Calculated properties

- CaPb2O5 (C2/c): vdW-DF-cx calculated E$_g$ (direct) 0.481 eV
- K$_2$CaBr$_4$ (I4/mmm, #139): DFT-HSE06 a-axis length 5.658 Å, unit-cell edge length c 16.81 Å, calculated density 2.702 g/cc, average nearest-neighbour interatomic distance 2.941 Å
- CdMoF$_6$ (R-3, #148), biaxially strained by +1.6% in the (0001) plane, cell otherwise fixed: DFT-PBEsol net magnetization 0.2 Bohr magnetons per atom
- VSnS$_3$Se (Pm, #6): EV93 average DOS within approximately ±0.2 eV of the Fermi level 0.378 states/eV per atom, spin polarization near the Fermi level 83.04 %, largest local magnetic moment (spin contribution) 1.186 Bohr magnetons